First-principles data

clean Si(100)-p(2×2) surface with asymmetric dimers, C atom (bonded to 2 H, N and C; one of 6 alike) of intact adsorbed Ta(NtBu)(NEt2)3, 0.42 nm⁻² coverage; r²SCAN ΔSCF on r²SCAN+rVV10 geometries (remark: its lab check passed, but had no case like this; at best metastable, as a reacted form is lower); core-level C 1s binding energy (from the vacuum level of the adsorbate-free surface, calibrated to one measured line) 290.55 eV
clean Co(0001), reaction Ti(NMe2)3* → Ti(NMe2)2* + NMe2* (further dissociation; following Ti(NMe2)4 → Ti(NMe2)3* + NMe2*; the grafted Ti is bonded to three Co of the surface), 0.84 nm² surface cell; r²SCAN+rVV10; Bader charge of the reacting Co atom at the transition state 0.13 e; Bader charge of the reacting Ti atom at the transition state 1.66 e; Bader charge of the reacting N atom at the transition state -1.12 e
HfSiO$_{4}$ (space group I4$_{1}$/amd, no. 141), N–P complex (N$_\text{O}$–P$_\text{Si}$), charge 0, atom: N with 1 P at 1.55 Å and 2 Hf at 2.11 to 2.21 Å, part of the defect; r²SCAN ΔSCF (remark: such values missed their lab check); core-level N 1s binding-energy shift (relative to N on O's site at charge -1) 1.33 eV; initial-state part of the N 1s shift (relative to N on O's site at charge -1) 1.15 eV; final-state (screening) part of the N 1s shift (relative to N on O's site at charge -1) 0.18 eV
Ti-O bond scission in Ti(OSiH$_{3}$)$_{2}$(OH)-OSiH$_{3}$ (Ti silicate cluster model) by aqueous HF in the presence of H$_{3}$O⁺, 1 M pre-complexed etchant, +3 explicit H2O, new metal-ligand bond forms first; ωB97M-V/C-PCM//B3LYP-D4 (remark: this method missed its lab check; includes the metal's uptake of water; the metal may hold too few waters; forms with a further bridge, which can be much lower, were left out); Gibbs energy of the reactant complex relative to the separated reactants (25 °C) -14.4 kJ/mol; Gibbs energy of the first transition state relative to the separated reactants (Ti-F forms and H transfer, 25 °C) 6.6 kJ/mol; Gibbs energy of the first intermediate relative to the separated reactants (with the bond whole and a new group other than water on the metal, 25 °C) -16.0 kJ/mol; Gibbs energy of the second intermediate relative to the separated reactants (with the bond whole and a new group other than water on the metal, 25 °C) -36.5 kJ/mol; Gibbs energy of the third transition state relative to the separated reactants (Ti-O breaks, 25 °C) 0.7 kJ/mol; Gibbs energy of the product complex relative to the separated reactants (25 °C) -43.2 kJ/mol
amorphous ternary oxide containing indium and zinc in a mole ratio of 1 to 5, Zn atom (bonded to 4 O at 1.93 to 2.03 Å), pristine structure from quench run 3; LAK on r²SCAN geometries (remark: such values missed their lab check; a learned potential made the glass); quadrupole coupling C_Q of ⁶⁷Zn 15.1 MHz
amorphous SiO2 of ordinary density, built by bond switching, reaction Si-O + HBr → Si-Br + H-O of one molecule with one Si-O bond, at one 1.61 Å bond picked as typical, with the attacked Si bonded to 4 O, and the leaving O to 2 Si at an angle of 146° to the bond, at the transition state; r²SCAN+rVV10 (remark: the glass is a bond-switching model; the attacked bond doesn't fully break); imaginary wavenumber with the rest of the glass held still 66 cm-1; distance from the attacked Si to the leaving O 1.78 Å; distance from the attacked Si to the molecule's Br 2.71 Å; distance from the molecule's Br to the transferred H 1.80 Å; distance from the leaving O to the transferred H 1.07 Å
amorphous ternary oxide containing indium and zinc in a mole ratio of 5 to 1, O atom (of a hydroxyl; neighbours In at 2.26 Å (which has 6 O), In at 2.30 Å (5 O), In at 2.33 Å (6 O); H at 1.007 Å; 1.01 Å from the defect) at interstitial H (charge +1; as a hydroxyl; nearest metals In at 2.6 Å, In at 2.7 Å, In at 2.8 Å, In at 2.9 Å and In at 3.0 Å); LAK with a full core hole on r²SCAN geometries (remark: such values missed their lab check; a learned potential made the glass); shift of the onset of the O K-edge absorption (relative to the same atom without the defect) 2.00 eV; shift of the centroid of the O K-edge absorption (relative to the same atom without the defect) 1.30 eV
non-crystalline In–Ga–Zn oxide with [In]:[Ga]:[Zn] = 5:1:6, O atom (bonded to 2 In and 1 Zn; to 3 In and 1 Zn without the defect; 3.10 Å from the defect) at an O vacancy with one H 2.0 Å away (charge -1; as H on metal; the missing O was bonded to 1 In, 1 Ga and 1 Zn; the metals nearest to the vacant site are Zn at 1.6 Å, Ga at 1.7 Å, In at 2.3 Å, Zn at 3.4 Å and In at 3.4 Å); LAK on r²SCAN geometries (remark: such values missed their lab check; a learned potential made the glass; it may ionize in a larger cell; metals trap two of the electrons, and in HSE06 such forms are almost never as stable as charge +1); quadrupole coupling C_Q of ¹⁷O 3.74 MHz
rutile MgF$_{2}$ (space group P4$_{2}$/mnm, no. 136), interstitial Ar atom; r²SCAN with HSE06 band edges (remark: a lower state may be missing; a further charge may be stable); only stable charge 0.00 e
reaction Ir(Me-amd)(CO)2* → Ir(CO)2* + Me-amd* on Ir(111) precovered with 1.9 Me-amd per nm², 1.61 nm² cell, Me-amd: N,N'-dimethylacetamidinate; optB88-vdW//rev-vdW-DF2 (remark: the same calculation in rev-vdW-DF2 missed its lab check on clean surfaces' barriers; DFT didn't follow the whole path); activation barrier from the adsorbed reactant 0.23 eV; energy of the transition state relative to the gas-phase reactant -2.88 eV; energy of the transition state less that on the clean surface, both relative to the gas 0.15 eV
Ba-doped polar orthorhombic Hf$_{0.5}$Zr$_{0.5}$O$_{2}$ (Pca2₁) with Ba on 3.12% of cation sites and charge-compensating vacancies on 1.56% of O sites, in-plane lattice fixed to the polar phase's (111) plane at +1% biaxial strain, most stable orientation of this phase, one Zr$_{16}$Hf$_{15}$BaO$_{63}$ special quasirandom structure; r2SCAN (remark: not checked against measurements); energy relative to the polar Pca21 film 0.0 meV per formula unit
F-on-N substitution near the Si$_{3}$N$_{4}$/polar GaN interfaces, at a depth of 3.2 Å in GaN, measured from interface 1 between its Ga face (0001) and Si$_{3}$N$_{4}$; HSE06 (remark: one site in one model; a metastable level; this method missed its lab check); transition level above valence band of GaN (+2/+1) 2.66 eV; transition level above valence band of GaN (+1/0) 2.39 eV
β-Si3N4(0001) with 6.0 OH and 6.0 NH per nm², surface O atom (bonded to Si, and to Zn of the adsorbate; accepting an H bond from N; level with the adsorbate-free surface's top heavy atom) beside the adsorbed product of the step O-H* + ZnEt2 → O-ZnEt* + C2H6, coverage 0.67 per nm²; r²SCAN ΔSCF on r²SCAN+rVV10 geometries (remark: its lab check passed, but had no case like this; the surface is metastable, as it has a lower form; the product may have lower forms); core-level O 1s binding energy (from the vacuum level of the adsorbate-free surface, calibrated to one measured line) 536.40 eV
non-crystalline In–Ga–Zn oxide with [In]:[Ga]:[Zn] = 1:1:4, Zn atom (bonded to 4 O at 1.91 to 2.02 Å), pristine structure from quench run 6; LAK on r²SCAN geometries (remark: such values missed their lab check; a learned potential made the glass; the sign means little, as η is near 1); quadrupole coupling C_Q of ⁶⁷Zn -19.7 MHz
4H-SiC (space group P6$_{3}$mc, no. 186), B–O complex (B$_\text{Si}$–O$_\text{i}$), 4H polytype, charge 0, C1 but nearly Cs symmetry, local vibrational mode: the 2nd highest of 3; r2SCAN; harmonic wavenumber 1040 cm-1; harmonic wavenumber (¹⁰B in place of ¹¹B at the defect's B) 1065 cm-1
Ni atom dissolved interstitially in amorphous ZnSnO$_{3}$, charge state +2, E$_{F}$ at midgap, averaged over the lowest-energy site of each cell; r2SCAN (remark: not checked against measurements; a learned potential made the glass); solution energy (against bulk Ni) -1.40 eV; solution energy (against a free Ni atom) -5.99 eV
non-crystalline In–Ga–Zn oxide with [In]:[Ga]:[Zn] = 2:1:3, Zn atom (with a share of the trapped electrons; neighbours O at 1.95 and 2.04 Å; H at 1.74 Å; nearest metal In at 2.57 Å; 1.15 Å from the defect) at an O vacancy holding one H (charge -1; as H on metal; the missing O was bonded to 1 In and 2 Zn; nearest metals Zn at 1.2 Å, In at 1.8 Å, Zn at 2.0 Å, Zn at 3.2 Å and Zn at 3.3 Å); HSE06 on r²SCAN geometries (remark: such values missed their lab check; a learned potential made the glass; it may ionize in a larger cell; metals trap two of the electrons, and in HSE06 such forms are almost never as stable as charge +1); quadrupole coupling C_Q of ⁶⁷Zn -18.1 MHz; field-gradient asymmetry η 0.26
CHCN* → CHC* + N* on Al/Cu-terminated θ-CuAl$_{2}$(101); harmonic transition-state theory on r²SCAN+rVV10//rev-vdW-DF2 (remark: the same calculation in rev-vdW-DF2 missed its lab check on barriers; the surface itself rearranges); log10 of the forward rate constant in s⁻¹ (200 °C) -0.5; log10 of the forward rate constant in s⁻¹ (300 °C) 1.8; log10 of the forward rate constant in s⁻¹ (400 °C) 3.5; log10 of the backward rate constant in s⁻¹ (300 °C, per site at unit coverages) 1.6
ZnF$_{2}$(110) surface, reaction Zn(CF3COO)* + F* → Zn vacancy + ZnF(CF3COO)(g) at a top Zn atom (originally bonded to 5 F), 1.65 nm² surface cell; rev-vdW-DF2//r²SCAN+rVV10 (remark: not checked against measurements); desorption energy of the etch product 3.57 eV
(100)-oriented Pt surface (space group Fm$\bar{3}$m, no. 225), non-reconstructed; PBEsol (remark: not checked against measurements); surface energy 2.24 J/m²; vs measured: Pt (Fm-3m): mean surface energy 2.28 J/m² (polycrystal)
GaN, B–F complex (B$_\text{Ga}$–F$_\text{i}$), charge 0, C1 but nearly Cs symmetry, local vibrational mode: the highest of 7, shared by the defect's B and F; r2SCAN; share of the mode's kinetic energy (on the defect's B) 0.67; share of the mode's kinetic energy (on the defect's F) 0.29; angle of the motion from the c axis (for the defect's B) 72 degrees
Ni(iPr-amd)2 adsorbed on Al-terminated Ni2Al3(10-11), iPr-amd: N,N'-diisopropylacetamidinate; rev-vdW-DF2 (remark: some starts fell apart, so it may be short-lived); zero-point energy change on adsorption 0.01 eV; net Bader charge on the adsorbate -3.24 e; work function change on adsorption (one adsorbate per 1.93 nm²) -1.04 eV; highest harmonic wavenumber of the adsorbate 3071 cm-1
the gas-phase oxidative addition RuCl2(CO)2 + CH3OH → RuH(CH3O)Cl2(CO)2; transition-state theory with Eckart tunneling on PW6B95-D3(BJ)//ωB97X-D3(BJ) (remark: the same calculation in ωB97M-V missed its lab check on rates; may be far slower at low pressure; the pair may be trapped as a complex); log10 of the rate constant in cm³ molecule⁻¹ s⁻¹ (100 °C, high-pressure limit) -33.1; log10 of the rate constant in cm³ molecule⁻¹ s⁻¹ (200 °C, high-pressure limit) -29.2; log10 of the rate constant in cm³ molecule⁻¹ s⁻¹ (300 °C, high-pressure limit) -26.5; log10 of the rate constant in cm³ molecule⁻¹ s⁻¹ (400 °C, high-pressure limit) -24.6
amorphous Ga-Zn oxide (Ga:Zn = 1:1), O atom (bonded to 2 Ga and 1 Zn at 1.85 to 2.00 Å), defect-free, quenched sample 5; LAK on r²SCAN geometries (remark: such values missed their lab check; a learned potential made the glass; the sign means little, as η is near 1); quadrupole coupling C_Q of ¹⁷O -3.79 MHz
clean (110) surface of GaAs following HBr adsorption to a coverage of 4.4 molecules/nm², 1.35 nm² surface cell; HSE06//r²SCAN+rVV10 (remark: r2SCAN+rVV10 missed its lab check on level shifts); shift of the vacuum level from the unmodified surface (against the potential deep in the slab) 0.99 eV
non-crystalline In–Ga–Zn oxide with [In]:[Ga]:[Zn] = 1:4:1, Ga atom (bonded to 5 O at 1.87 to 2.04 Å), pristine structure from quench run 5; LAK on r²SCAN geometries (remark: such values missed their lab check; a learned potential made the glass); quadrupole coupling C_Q of ⁷¹Ga 4.6 MHz
amorphous ternary oxide containing indium and zinc in a mole ratio of 1 to 2, O atom (bonded to 1 In and 3 Zn; 3.31 Å from the defect) at interstitial H (charge -1; as a hydroxyl; nearest metals Zn at 2.3 Å, Zn at 2.5 Å, In at 2.6 Å, In at 2.6 Å and In at 2.8 Å); HSE06 on r²SCAN geometries (remark: such values missed their lab check; a learned potential made the glass; it may ionize in a larger cell; metals trap two of the electrons, and in HSE06 such forms are almost never as stable as charge +1; includes a lasting rearrangement of the glass); quadrupole coupling C_Q of ¹⁷O 1.67 MHz
ordered ZnSe$_{0.25}$S$_{0.75}$ (space group P$\bar{4}$3m, no. 215), Zn-site Ge, chemically ordered alloy; r2SCAN; Bader charge of the Ge atom (defect charge +2) 1.36 e; Bader charge of the Ge atom (defect charge +1) 1.01 e; Bader charge of the Ge atom (defect charge 0) 0.84 e
OH(ad) on a Rh(211) slab preloaded with 1.7 acac ligands per nm², 1.78 nm² cell, acac: acetylacetonate; RPBE//rev-vdW-DF2 (remark: the same calculation in rev-vdW-DF2 missed its lab check on clean surfaces; the clean surface's cell may differ in width); change in adsorption energy from the clean surface (positive if weaker) 0.07 eV
Pca2_1 HfO$_{2}$ (111) slab in vacuum (6 cation layers), polar axis c, with 1 × (OH⁻ added on the positive face and H⁺ added on the negative face), doped with 1 Al for Hf and 1 interstitial H per 45 Å² cell, dopants in the outermost cation layer at the polarization's negative face; r²SCAN+rVV10 (remark: not checked against measurements; includes a lasting rearrangement of the host); solution energy (taking up corundum and H2O and giving off monoclinic HfO2) -0.213 eV per Al
water-induced Ge–O bond scission in the SiGe-oxide model cluster Ge(OH)F$_{2}$-OSiH$_{3}$ in aqueous media, 3 additional explicit water molecules, pure water, associative mechanism; LC-ωPBE-D3(BJ)/SMD//B3LYP-D4 (remark: this method missed its lab check); Gibbs energy of the fifth transition state relative to the separated reactants (Ge-O breaks, 25 °C) 17.3 kJ/mol; Gibbs energy of the product complex relative to the separated reactants (25 °C) 2.9 kJ/mol
monoclinic HfO2 (space group P21/c), F on O's site next to Ti on Hf's site, charge 0, spin 1/2, on the O site with 3 Hf at a mean 2.08 Å, about C1 symmetry, nucleus: O with 1 Ti at 2.10 Å and 3 Hf at 2.13 to 2.23 Å, 2.1 Å from the atom with the most spin; HSE06; principal ¹⁷O hyperfine value (smallest in size) -1.58 MHz; principal ¹⁷O hyperfine value (middle in size) 4.32 MHz; principal ¹⁷O hyperfine value (largest in size) 5.15 MHz; core-polarization part of the isotropic ¹⁷O hyperfine coupling 0.58 MHz